Calculated properties

## amorphous InGaZnO4 of low density (4.75 g/cm³), O atom (bonded to 2 In, 1 Ga and 1 Zn; 3.03 Å from the defect) at an O vacancy (charge 0; the missing O was bonded to 2 In and 1 Ga; nearest metals Ga at 1.9 Å, In at 1.9 Å, In at 2.4 Å, Zn at 3.3 Å and Zn at 3.4 Å)
LAK on r²SCAN geometries results
remark: such values missed their lab check; a learned potential made the glass; the structure isn't a minimum in HSE06
oxygen-17 quadrupolar coupling C_Q: -2.12 MHz